Simulation summary

At the PET-OMat-S+D3(BJ) (machine-learned potential) level, InGaAl₄P₂Sb₄ (Cm, no. 8) shows a polycrystalline longitudinal elastic wave velocity v_l of 4.793 km/s, an aggregate shear-wave velocity V_S of 2.663 km/s and an elastic-constant Debye temperature T_D of 295.5 K.

According to GGA-PBEsol, ordered GaP₀.₅Sb₀.₂₅As₀.₂₅ (Pm, no. 6) has a polycrystalline longitudinal elastic wave velocity v_l of 5.054 km/s, an aggregate shear-wave velocity V_S of 2.919 km/s and an elastic-constant Debye temperature T_D of 341.0 K.